Simulation summary

We ran r²SCAN+rVV10 on HfVGa (Imma) and found that its mean surface energy of the equilibrium morphology is 2.278 J/m², its flatness of the minimum-surface-energy crystal shape is 1.03, its elongation of the equilibrium crystal habit is 1.01, its ECS sphericity is 0.97 and its formation energy of a 5 nm nanoparticle is -0.118 eV per atom.